Calculated properties

crystal, space group, theory, crystallographic density D_x [g/cm^3], energy relative to the most stable decomposition products [meV atom⁻¹], cohesive energy (E_coh) [eV atom⁻¹]
KGd2Cl4F3, #65, r2SCAN, 3.81, 55, 4.90